Computed values

HfMoS2Te2 in P3m1, trigonal, (0001) plane strained biaxially by -0.8% | LDA | N(E) within ~0.2 eV of EF: 0.432 states/eV per atom
LiMn2O3 in C2/c, monoclinic, (100) plane strained biaxially by +3%, remaining dimensions unchanged | PBEsol (remark: not the ground state) | net magnetization: 1.4 μB/atom
Ba2O5Zn3 in Immm, orthorhombic, under an applied pressure of 4 GPa | PET-OMat-S (machine-learned potential) | volume per atom: 14 Å3/atom
GeIrPtSi in Pmn21, orthorhombic | PET-OMat-S (machine-learned potential) (remark: without LO-TO splitting) | top zone-centre optical mode: 381 cm^-1